Relaxed structures from a DFT study of NiCp2 adsorbed on amorphous SiO2 with 4.1 OH per nm²

They can include metastable forms and reference structures, such as a clean host or a free molecule. Learned potentials proposed many of the starting structures, and made any amorphous part.

A slab (C10H22NiO60Si29, net moment 2 μB), relaxed in r2SCAN+rVV10 with the first 34 atoms held:
122
Lattice="12.0481 0 0 -0.1842 12.0409 0 0 0 32" pbc="T T F"
H 6.495 8.504 5
H 1.397 2.37 5.221
H 5.891 4.253 5.189
H 11.44 11.547 5.236
O 0.269 11.591 5.618
O 0.771 2.226 5.933
O 8.161 3.645 6.092
H 10.633 4.226 6.212
Si 6.606 3.958 6.436
Si 6.571 8.685 6.449
Si 0.771 0.764 6.654
O 7.192 10.182 6.744
H 2.94 4.14 6.884
Si 9.444 3.98 7.027
O 5.941 2.668 7.147
O 7.549 7.546 7.092
O 5.076 8.57 7.086
O 2.237 0.405 7.21
O 6.488 5.182 7.481
O 9.145 0.083 7.704
O 11.695 0.874 7.784
O 9.067 5.368 7.81
O 3.884 10.753 7.875
O 9.703 2.679 7.951
Si 7.654 6.183 7.968
Si 7.948 10.878 8
Si 3.326 0.06 8.346
Si 10.2 1.178 8.301
Si 4.285 9.267 8.312
O 8.806 9.659 8.647
O 2.967 8.441 8.835
O 6.863 11.426 9.101
O 5.329 9.28 9.562
O 2.308 11.819 9.685
Si 3.014 4.298 8.328
O 3.014 5.893 8.465
O 4.472 1.163 8.661
Si 5.367 2.515 8.669
O 4.379 3.743 8.99
O 1.795 3.602 9.145
O 7.323 6.42 9.536
Si 2.849 7.022 9.576
O 6.531 2.631 9.808
O 10.361 1.101 9.903
Si 9.201 9.472 10.212
O 1.405 6.787 10.284
O 10.691 9.997 10.475
O 11.731 3.285 10.571
O 4.13 7.033 10.585
Si 1.299 3.318 10.662
O 9.006 7.959 10.715
Si 7.114 11.49 10.705
O 9.048 3.18 10.789
Si 10.457 2.359 10.928
Si 4.964 8.404 10.913
O 7.974 0.863 11.016
Si 7.612 2.433 11.007
Si 7.66 7.082 10.966
Si 2.015 0.288 11.139
O 8.183 10.358 11.1
O 1.958 1.924 11.201
O 0.34 11.793 11.377
O 6.408 7.991 11.493
O 1.712 4.577 11.639
O 5.879 11.331 11.739
Si 1.19 6.124 11.755
Si 11.428 10.576 11.791
O 3.976 9.267 11.851
O 7.951 6.042 12.165
O 0.244 9.316 12.325
O 2.784 11.643 12.261
O 10.735 1.819 12.418
O 11.738 6.125 12.388
O 7.123 2.745 12.518
O 1.974 7.19 12.714
O 10.352 11.206 12.843
Si 3.381 10.296 12.953
Si 1.183 8.482 13.35
H 3.265 2.524 13.427
Si 5.964 11.278 13.392
Si 10.306 0.669 13.478
H 8.032 10.434 13.577
Si 8.268 6.438 13.721
O 9.725 7.174 13.749
O 8.737 0.905 13.775
Si 7.395 1.837 13.868
H 0.795 3.49 13.858
Si 11.226 6.628 13.868
O 2.285 9.526 13.873
O 7.133 10.255 13.877
O 4.579 10.682 13.943
O 6.221 0.731 13.971
H 3.759 6.232 14.205
H 7.035 8.291 14.163
C 2.722 2.477 14.358
O 7.133 7.352 14.382
O 0.163 7.809 14.419
C 1.422 3.005 14.592
O 8.42 5.072 14.6
O 11.145 0.768 14.84
H 11.929 1.328 14.92
O 11.188 5.39 14.929
H 7.64 3.675 15.046
H 9.308 4.95 14.972
O 7.335 2.754 15.174
C 3.719 5.91 15.233
H -0.028 5.043 15.275
H 5.622 4.773 15.477
C 3.19 1.904 15.568
H 4.153 1.438 15.708
Ni 2.857 4.03 15.876
C 4.708 5.15 15.908
C 1.093 2.764 15.964
H 1.769 6.743 15.959
C 2.66 6.164 16.152
H 0.175 3.038 16.466
C 2.189 2.08 16.559
C 4.269 4.934 17.241
C 3.004 5.561 17.394
H 2.251 1.766 17.589
H 4.795 4.368 17.994
H 2.404 5.57 18.291

A slab (C10H22NiO60Si29, net moment 2 μB), relaxed in r2SCAN+rVV10 with the first 34 atoms held:
122
Lattice="12.0481 0 0 -0.1842 12.0409 0 0 0 32" pbc="T T F"
H 6.495 8.504 5
H 1.397 2.37 5.221
H 5.891 4.253 5.189
H 11.44 11.547 5.236
O 0.269 11.591 5.618
O 0.771 2.226 5.933
O 8.161 3.645 6.092
H 10.633 4.226 6.212
Si 6.606 3.958 6.436
Si 6.571 8.685 6.449
Si 0.771 0.764 6.654
O 7.192 10.182 6.744
H 2.94 4.14 6.884
Si 9.444 3.98 7.027
O 5.941 2.668 7.147
O 7.549 7.546 7.092
O 5.076 8.57 7.086
O 2.237 0.405 7.21
O 6.488 5.182 7.481
O 9.145 0.083 7.704
O 11.695 0.874 7.784
O 9.067 5.368 7.81
O 3.884 10.753 7.875
O 9.703 2.679 7.951
Si 7.654 6.183 7.968
Si 7.948 10.878 8
Si 3.326 0.06 8.346
Si 10.2 1.178 8.301
Si 4.285 9.267 8.312
O 8.806 9.659 8.647
O 2.967 8.441 8.835
O 6.863 11.426 9.101
O 5.329 9.28 9.562
O 2.308 11.819 9.685
Si 3.013 4.298 8.328
O 3.014 5.894 8.465
O 4.472 1.163 8.661
Si 5.366 2.515 8.669
O 4.378 3.743 8.99
O 1.795 3.603 9.145
O 7.323 6.42 9.536
Si 2.849 7.023 9.576
O 6.53 2.631 9.808
O 10.361 1.101 9.903
Si 9.201 9.473 10.212
O 1.406 6.788 10.285
O 10.691 9.998 10.475
O 11.731 3.284 10.57
O 4.13 7.034 10.586
Si 1.299 3.318 10.661
O 9.005 7.96 10.716
Si 7.114 11.49 10.705
O 9.048 3.18 10.789
Si 10.457 2.359 10.928
Si 4.964 8.405 10.913
O 7.973 0.864 11.016
Si 7.612 2.434 11.007
Si 7.66 7.082 10.966
Si 2.015 0.289 11.139
O 8.182 10.358 11.1
O 1.958 1.924 11.199
O 0.339 11.795 11.375
O 6.408 7.992 11.493
O 1.71 4.577 11.639
O 5.879 11.331 11.739
Si 1.19 6.124 11.755
Si 11.429 10.577 11.79
O 3.975 9.268 11.85
O 7.95 6.042 12.164
O 0.247 9.317 12.321
O 2.782 11.643 12.261
O 10.734 1.819 12.418
O 11.737 6.126 12.386
O 7.122 2.745 12.518
O 1.973 7.188 12.716
O 10.356 11.207 12.846
Si 3.38 10.296 12.953
Si 1.183 8.483 13.349
H 3.276 2.546 13.405
Si 5.963 11.277 13.391
Si 10.305 0.67 13.478
H 8.032 10.436 13.581
Si 8.267 6.437 13.721
O 9.723 7.173 13.75
O 8.736 0.904 13.774
Si 7.394 1.836 13.868
H 0.797 3.48 13.86
Si 11.225 6.629 13.867
O 2.285 9.525 13.873
O 7.133 10.255 13.878
O 4.579 10.681 13.943
O 6.221 0.73 13.971
H 3.803 6.224 14.197
H 7.032 8.29 14.162
C 2.74 2.488 14.34
O 7.131 7.351 14.382
O 0.159 7.812 14.417
C 1.436 2.999 14.586
O 8.417 5.072 14.602
O 11.138 0.779 14.845
H 11.938 1.317 14.914
O 11.19 5.39 14.926
H 7.64 3.674 15.045
H 9.306 4.949 14.973
O 7.335 2.753 15.173
C 3.741 5.91 15.227
H -0.026 5.044 15.272
C 3.225 1.915 15.544
H 5.641 4.779 15.521
H 4.195 1.461 15.674
Ni 2.869 4.034 15.865
C 4.718 5.158 15.929
H 1.776 6.746 15.904
C 1.121 2.747 15.96
C 2.663 6.17 16.12
C 2.229 2.074 16.542
H 0.204 3.008 16.47
C 4.25 4.952 17.254
C 2.981 5.578 17.375
H 2.304 1.755 17.57
H 4.759 4.393 18.023
H 2.361 5.594 18.258
